| Formula | Space group | System | Method | Remark | Result |
|---|---|---|---|---|---|
| diamond cubic Si | Fd-3m | Ni_i-In_Si pair, spin-polarized, total moment 0 μB at charge state +1 and 1 μB at charge state 0 | r2SCAN + one-dimensional multiphonon theory with HSE06 coupling | such values missed their lab check badly, and real capture can be far faster | hole capture cross-section σp at 300 K via direct multiphonon emission, defect charge q = 0 before capture 9.8e-15 cm² |
| α-Al2O3 | R-3c | Y on Al's site next to a vacancy of O, net spin 0 μB at charge 0 and 1 μB at charge -1 | HISS + one-dimensional multiphonon theory with HSE06 coupling | such values missed their lab check badly, and real capture can be far faster | electron trapping cross-section at 300 K, direct multiphonon mechanism, trap charge 0 before capture 9e-17 cm² |